Calculated properties

compound	system	theory	remark	result
reaction Rh(hfac)(CO)2* → Rh(CO)2* + hfac* on Rh(211) precovered with 5.6 Al per nm²	1.78 nm² cell, hfac: hexafluoroacetylacetonate	harmonic transition-state theory on RPBE//rev-vdW-DF2	may be too fast, as any rise to the separated fragments isn't counted; DFT didn't follow the whole path	log10 of the reaction probability per collision from the gas (300 °C) -0.9
reaction HCOOH* → HCO* + OH* on Ru(10-15) precovered with 1.2 dmpd per nm²	1.69 nm² cell, dmpd: 2,4-dimethylpentadienyl	harmonic transition-state theory on optB88-vdW//rev-vdW-DF2	the same calculation in rev-vdW-DF2 missed its lab check on clean surfaces' barriers; any barrier to entering the layer is left out	log10 of the reaction probability per collision from the gas (300 °C, if the layer doesn't block it) 0.0
N₂H₄* → NH₂NH* + H* on Mo(110) precovered with 2.7 N(CH₃)₂/nm²	1.12 nm² surface supercell	harmonic transition-state theory on optB88-vdW//rev-vdW-DF2	the same calculation in rev-vdW-DF2 missed its lab check on clean surfaces' barriers; any barrier to entering the layer is left out	log10 of the reaction probability per collision from the gas (300 °C, if the layer doesn't block it) 0.0
the reaction Ir(Me-amd)(CO)2* → Ir(Me-amd)(CO)* + CO* on Ir(111) precovered with 11.2 Al per nm²	1.61 nm² cell, Me-amd: N,N'-dimethylacetamidinate	harmonic transition-state theory on RPBE//rev-vdW-DF2	the barrier may be far too high, as the path may not begin at the reactant's lowest pose; the surface itself rearranges; the search may have missed a lower arrangement of the layer; may be too fast, as any rise to the separated fragments isn't counted	log10 of the reaction probability per collision from the gas (300 °C) -4.3